* RuNiAl2 (space group #123), uniaxial [100] strain of -1.5%, laterally clamped: PBEsol frequency of the lowest Γ-point optical mode (negative values denote imaginary frequencies) 172.4 cm⁻¹
* BiIn3Se2Te4, freestanding sheet: PET-MAD-S 1.6 (machine-learned potential) frequency of the lowest Γ-point optical mode (negative values denote imaginary frequencies) -60.79 cm⁻¹
* tetragonal silicon(IV) sulfide: LDA frequency of the lowest Γ-point optical mode (negative values denote imaginary frequencies) 118.7 cm⁻¹
* RbCsCuBr4 (space group #119): PET-OMat-S (machine-learned potential) frequency of the lowest Γ-point optical mode (negative values denote imaginary frequencies) -33.75 cm⁻¹
* HgAu2N (space group #123): LDA (remark: doubtful: it relaxed to a cell whose proportions differ from the given one's by over 8%) frequency of the lowest Γ-point optical mode (negative values denote imaginary frequencies) -70.32 cm⁻¹
* ordered HfNiGe0.5Si1.5 (space group #6): SevenNet-l3i5 (machine-learned potential) (remark: doubtful: it relaxed to a cell whose proportions differ from the given one's by over 8%) frequency of the lowest Γ-point optical mode (negative values denote imaginary frequencies) 78.14 cm⁻¹
* palladium ditelluride (space group #164), external pressure of 6 GPa: PBE frequency of the lowest Γ-point optical mode (negative values denote imaginary frequencies) 82.07 cm⁻¹
* rock-salt NaCl (space group Fm-3m), -1% uniaxial strain along [001]: PET-MAD-S 1.6 (machine-learned potential) frequency of the lowest Γ-point optical mode (negative values denote imaginary frequencies) 170.1 cm⁻¹
* Cd3Hg3SeTe5 (space group Cm): Stillinger-Weber (force field) frequency of the lowest Γ-point optical mode (negative values denote imaginary frequencies) 37.08 cm⁻¹
* ordered In0.5Ga0.5P0.5As0.5 (space group #115), -1.2% (110) biaxial strain: PET-OMat-S (machine-learned potential) frequency of the lowest Γ-point optical mode (negative values denote imaginary frequencies) 54.23 cm⁻¹
* Si15C (space group #38): GFN1-xTB (tight binding) frequency of the lowest Γ-point optical mode (negative values denote imaginary frequencies) 73.55 cm⁻¹
* iron monoselenide, freestanding sheet, +1% uniaxial strain along the shortest lattice vector: LDA (remark: doubtful) frequency of the lowest Γ-point optical mode (negative values denote imaginary frequencies) 138.0 cm⁻¹